Computed values

crystal & system & theory & remark & energy gain on capture of a free O atom (positive if bound) without change of the charge state +1 [eV] & O binding energy with respect to the isolated atom, Fermi energy at the valence-band edge of Si (positive if binding is favourable) [eV] \\
\hline
near-interface Si DB (three Si back bonds) with extra O in HfSiO$_4$/Si(001) & 0.6 Å deep in Si, interface 2, bottom Si(001)/HfSiO$_4$ interface & HISS & one site in one model; the site was built around H, so may be tight; a lower structure may be missing; the passivant also bonds to other atoms; the defect moves or rebonds away from this site; its rebonding leaves an atom further out short of a bond; not checked against measurements & 4.77 & 4.77 \\